RPBE//rev-vdW-DF2 gives the elementary step *AlH2(Me-amd) → *AlH2 + *Me-amd on the Al/Rh termination of RhAl(110) (Me-amd: N,N'-dimethylacetamidinate) (remark: this method puts whole depositions too far uphill) an energy change of the surface reaction, each species adsorbed on its own of 1.53 eV.

rev-vdW-DF2//r2SCAN+rVV10 gives the reaction O-H* + Ru(PhEt)(Et-chd) → O-Ru(PhEt)(Et-chd·H)* (Ru(PhEt)(Et-chd) = (1-ethyl-1,4-cyclohexadiene)(ethylbenzene)ruthenium) at a full inhibitor layer of (dimethylamino)trimethylsilane (bound by SiMe3(NMe2) + H* → SiC3H9* + C2H7N; 2.8 per nm²), less one molecule per cell, on amorphous SiO2 surface bearing 4.1 OH groups per nm² (1.45 nm² surface unit cell) (remark: not checked against measurements; one patch of a glass that a learned potential made; the slab has a lower form) an energy change of reaction from isolated reactants to adsorbed products of 0.03 eV.

RPBE//r2SCAN+rVV10 gives the reaction N-H* + N-HfCl3* → (N)2HfCl2* + HCl (later ligand exchange; following N-H* + HfCl4 → N-HfCl3* + HCl; the grafted Hf is bonded to one N and three NH2 of the surface) on β-Si3N4(0001) with 6.0 NH2 and 6.0 NH per nm² (1.50 nm² cell) (remark: not checked against measurements) a ΔE to the non-interacting products (reaction energy) of 0.91 eV, a reaction energy to the adsorbed products, before desorption of 0.79 eV and a desorption energy of the volatile product of 0.12 eV.

rev-vdW-DF2 gives CHCCH* dissociation into CHC* and CH* on the N/Ti-terminated TiN(100) surface (remark: not checked against measurements) an energy change of the surface reaction, each species adsorbed on its own of 1.27 eV.

optB88-vdW//r2SCAN+rVV10 predicts that the reaction Hf(NEtMe)4 → Hf(NEtMe)3* + NEtMe* (Hf(NEtMe)4 = tetrakis(ethylmethylamido)hafnium) at a full inhibitor layer of ethanol (bound by EtOH → C2H5O* + ½ H2; 5.7 per nm²) on bare (0001) face of ruthenium (1.57 nm² surface unit cell) (remark: not checked against measurements; a product has no bond to the surface, and might desorb; includes a rearrangement of the surface; the inhibitors move aside, over an unknown barrier) has an energy change of reaction from isolated reactants to adsorbed products of -0.68 eV.

rev-vdW-DF2 predicts that the decomposition of adsorbed CH3CH to adsorbed CH2CH and adsorbed H on the silicon-terminated (10-11) face of hexagonal MoSi2 (remark: not checked against measurements) has an energy change of the surface reaction, each species adsorbed on its own of 0.07 eV.

HSE06-D3(BJ)//r2SCAN+rVV10 gives the reaction C6H6N* + H2O → aniline + OH* at a full inhibitor layer of aniline (bound by aniline + OH* → C6H6N* + H2O; 2.7 per nm²) on amorphous MoO3 with 4.1 OH per nm² (a model of molybdenum's native oxide) (1.46 nm² cell) (remark: r2SCAN+rVV10 missed its lab check on layers' densities and losses; one patch of a glass that a learned potential made) a net reaction energy with reactants and products at infinite separation of 0.27 eV.

rev-vdW-DF2//r2SCAN+rVV10 gives the reaction HfCp2Cl2 → HfC10H8Cl* + H* + H* + Cl* (in which further bonds part too; HfCp2Cl2 = dichlorobis(cyclopentadienyl)hafnium) on bare W(110) (1.13 nm² cell) (remark: not checked against measurements; other bonds change too) a reaction energy to the adsorbed products relative to the separated reactants (annealed surface) of -5.30 eV.